Computed values

- tetragonal LiAgCl₂ (lithium silver chloride) in I4₁/amd, substitutional Ni impurity at the Ag site, 1 out of 8: HSEsol (remark: doubtful) calculated maximum bandgap in the neighbourhood of the Fermi energy 1.903 eV
- orthorhombic ordered AgCl₀.₆I₀.₄ in Immm: PET-OMAD-S (machine-learned potential) enthalpy of formation -0.35 eV/atom
- monoclinic Cr1 Nb1 S2 Se2 in P2/m, 2D sheet, number of layers: 2: rev-vdW-DF2 workfunction 5.49 eV
- Sc2CS in R3m: PBEsol cell length a 3.702 angstrom, c 19.64 angstrom